Calculated properties

Q: What does LDA give for HfTaPdSi$_{2}$ (Cm) (remark: doubtful: it includes the strain energy of another functional's geometry)?
A: The energy of mixing ΔE$_{mix}$ (reference states: Hf$_{2}$PdSi$_{2}$ and Ta$_{2}$PdSi$_{2}$, both in space group Immm) is -18.04 meV/atom.